Compound; Space group; Case; Method; Remark; D(E) averaged from about 0.4 eV below to about 0.4 eV above E_F [states/eV per atom]
MoS8Ta2W; P3m1; Sb_Ta center (site 1 of 2), 1 in 6; optB86b-vdW; -; 0.299
TiNb2WAl12; Cmm2; neutral W-on-Nb antisite (site 2 of 2), 48-atom cell; r2SCAN; -; 0.200
V6AlSn; Pm-3; Cd substituting for Al, 1 in 4; HISS; -; 0.643
As5La8P; I-4; Sb_As center (site 2 of 2), 20% Sb; r2SCAN+SOC; -; 0.773
Os2Yb; P63/mmc; Y_Yb center, 1 in 12; optB86b-vdW; -; 0.979
Mg3Zn8Ga; Cm; neutral Zn vacancy (site 2 of 6), 36-atom cell; r2SCAN; -; 0.278
AlGaIn4Sb6; C2; Tl_In center (site 1 of 4), 1 in 12; HISS; doubtful: the cells may differ in a second way, such as a distortion that only some of them made, so their differences needn't come from the stated change; 0.334
Ba2CuGeSi2; Fmmm; neutral Ge vacancy, 24-atom cell; r2SCAN; -; 0.382